Simulation summary

formula & space group & case & observed & functional & remark & result \\
\hline
Sc$_{3}$ZnAl$_{3}$Si$_{2}$ & P$\bar{6}$2m, #189 & (10$\bar{1}$0) facet, film thickness 11.6 Å & - & HISS & - & calculated band gap 0.00 eV \\
Y$_{3}$Sc$_{2}$InN$_{6}$ & Pmm2, #25 & - & - & LDA & - & hole mass (harmonic mean over directions) 0.388 m_e \\
Y$_{4}$Sc$_{3}$ & I4/mmm, #139 & (101) facet, film thickness 13.6 Å & - & PBEsol & - & work function 3.13 eV \\
Li$_{3}$Tl$_{2}$Br$_{5}$ & C2/m, #12 & (010) facet, film thickness 4.2 Å & - & PBEsol & - & ionization energy 6.43 eV \\
NbV$_{2}$Ga$_{2}$ & P4/mbm, #127 & neutral niobium-on-vanadium antisite defect, 30-atom host supercell, chemical potentials taken from the elemental phases & - & PBEsol & - & defect formation energy -0.27 eV \\
Fe$_{2}$Co$_{2}$Pt & R3m, #160 & neutral vacancy on the iron sublattice (next to 6 Co and 6 Fe), 35-atom host supercell, chemical potentials taken from the elemental phases & - & r2SCAN & - & defect formation energy 1.97 eV \\
Ac$_{2}$SH$_{4}$ & R$\bar{3}$m, #166 & neutral vacancy on the hydrogen sublattice (11-fold site), 49-atom host supercell, chemical potentials taken from the elemental phases & - & PET-OMat-S+D3(BJ) (machine-learned potential) & - & defect formation energy 0.91 eV \\
MgY$_{2}$Te$_{4}$ & I4$_{1}$/amd, #141 & copper atom occupying a magnesium lattice site, substituted fraction x = 1/4 & - & MACE-MPA-0 (machine-learned potential) & - & substitution energy 1.72 eV \\
monoclinic NiCo$_{2}$Se$_{4}$ & C2/m, #12 & - & - & PET-OMat-S (machine-learned potential) & - & energy of formation -0.28 eV/atom \\
Rb4Cl3Br & I4/mmm & Ba substituting for Rb (next to 2 Br and 4 Cl), 1 in 16 & - & HSE06 & doubtful: the k-mesh, or the interpolation on it, may be too coarse & calculated widest gap near the Fermi level 5.346 eV; net spin moment of the cell 1 μB \\
Ti3VMn4 & P4/mmm & - & - & r2SCAN & doubtful: the average over energy may be far from the value at the Fermi level itself, and can even change the other way & density of states within about 0.4 eV of the Fermi level 1.020 states/eV per atom \\
ordered FrBr$_{0.8}$I$_{0.2}$ & Immm, #71 & (100) facet, film thickness 10.5 Å & - & HSEsol & doubtful: it includes the strain energy of another functional's geometry & surface energy 0.16 J/m2 \\
Ba$_{3}$Ir$_{4}$Ge$_{16}$ & Fmmm, #69 & calcium atom occupying a barium lattice site (18-fold site), substituted fraction x = 1/6 & - & r2SCAN & - & density of states within about 0.4 eV of the Fermi level 0.417 states/eV per atom \\
Ag$_{3}$PTe$_{4}$ & Pmn2$_{1}$, #31 & (100) facet, film thickness 8.7 Å & - & HISS & - & electron affinity 3.19 eV \\
K$_{2}$HSBr & P2$_{1}$/m, #11 & (010) facet, film thickness 14.4 Å & - & r2SCAN & - & surface energy 0.25 J/m2 \\
ScCuSe$_{2}$ & - & (110)-oriented film, around 11 Å in thickness, indices relative to the ordered structure's axes & - & LDA & - & electron affinity 4.50 eV \\
ordered MgZr$_{0.75}$Ti$_{0.25}$O$_{3}$ & P$\bar{1}$, #2 & - & - & rigid-ion Morse (force field) & doubtful: the cell and its end members may not have kept one structure & energy of mixing from MgTiO3 and MgZrO3 in the Pnma structure 6.487 meV/atom \\
Bi$_{2}$SSe$_{2}$ & - & neutral vacancy on the selenium sublattice (3-fold site) in a sheet, 35 atoms per supercell & - & r2SCAN & doubtful & electron affinity 5.07 eV \\
Pd3NiSe6 & R3 & neutral Se vacancy (site 1 of 2), 30-atom cell & - & r2SCAN & - & mean outward shift of the defect site's first shell of neighbours -0.023 Å; largest shift of a host atom 0.158 Å \\
CaCu$_{6}$Sb$_{4}$ & P3, #143 & neutral vacancy on the antimony sublattice (9-fold site), 33-atom host supercell, chemical potentials taken from the elemental phases & - & PET-OMat-S (machine-learned potential) & - & defect formation energy 1.17 eV \\
PtPd$_{4}$Ni$_{4}$ & I4/mmm, #139 & (110) facet, film thickness 11.3 Å & - & PBEsol & - & calculated band gap 0.00 eV \\
InGaS$_{2}$Se & Cmc2$_{1}$, #36 & 2D form, 2-layer-thick film & - & HSE06+D3 & - & ionization energy 7.05 eV \\
Ti2CrIr & Fm-3m & V substituting for Cr, 12.5% V & - & r2SCAN & - & lattice constant a 6.142 Å; mean distance from the doped site to its 8 nearest neighbours 2.695 Å; change in volume per atom 0.402 % \\
MnZn2N3 & Cmc21 & (100) surface, 4.7 Å film & - & PET-OMat-S (machine-learned potential) & not the ground state & surface energy 1.02 J/m2 \\
Cu$_{2}$LaSbO$_{2}$SSe & Imm2, #44 & - & - & PBEsol & - & energy of formation -1.43 eV/atom \\
YNi$_{2}$Zn$_{4}$ & I4/mmm, #139 & (101) facet, film thickness 11.7 Å & - & LDA & doubtful: it includes the strain energy of another functional's geometry & surface energy 1.84 J/m2 \\
kotulskite (palladium monotelluride) & P6$_{3}$/mmc, #194 & (11$\bar{2}$0) facet, film thickness 10.4 Å & - & vdW-DF3-opt1 & - & work function 4.88 eV \\
NiAuSnSb & P3m1, #156 & (11$\bar{2}$0) facet, film thickness 10.3 Å & - & LDA & - & density of states within about 0.2 eV of the Fermi level 0.535 states/eV per atom \\
Sc$_{5}$MnCu$_{4}$ & P4/mmm, #123 & (110) facet, film thickness 9.0 Å & - & BEEF-vdW & - & work function 3.53 eV \\
Hg3Te2Cl2 & I213 & I substituting for Te, 1 in 8 & undoped Hg3Te2Cl2 (I213): band gap = 3.0 eV & rMS-RPBEl & - & calculated widest gap near the Fermi level 1.942 eV; calculated gap between filled and empty levels 0.000 eV \\
ordered AlP$_{0.6}$Sb$_{0.4}$ & Imm2, #44 & (100) facet, film thickness 6.1 Å & - & LDA & doubtful: it includes the strain energy of another functional's geometry & surface energy 0.90 J/m2 \\
PtBiS & P2$_{1}$3, #198 & (001) facet, film thickness 6.3 Å & - & r2SCAN+SOC & - & ionization energy 4.69 eV \\